{"compound": "rhombohedral Ta4Cr3C7", "space_group": "R3", "method": "PBEsol", "formation enthalpy [eV per atom]": -0.3}
{"compound": "Ca2Ir4InGe3", "space_group": "P-4m2", "method": "HSE06", "formation enthalpy [eV per atom]": -0.6}
{"compound": "tetragonal MgBePb2As4", "space_group": "I-4", "method": "r2SCAN", "formation enthalpy [eV per atom]": -0.2}
{"compound": "monoclinic MgBeSi2As2P2", "space_group": "C2", "method": "r2SCAN", "formation enthalpy [eV per atom]": -0.4}
{"compound": "tetragonal CaRh2GaSi", "space_group": "I4mm", "method": "HSE06", "remark": "doubtful: it includes the strain energy of another functional's geometry", "formation enthalpy [eV per atom]": -1.0}
{"compound": "rhombohedral La4Zn3Ga", "space_group": "R-3m", "method": "r2SCAN+SOC", "remark": "doubtful: it includes the strain energy of another functional's geometry", "formation enthalpy [eV per atom]": -0.4}
{"compound": "monoclinic Sc2Nb2Fe2SiGe3", "space_group": "Cm", "method": "r2SCAN", "formation enthalpy [eV per atom]": -0.5}
{"compound": "monoclinic CSi7", "space_group": "C2/m", "method": "r2SCAN", "remark": "doubtful: a label or description may not fit the structure that was computed", "formation enthalpy [eV per atom]": 0.9}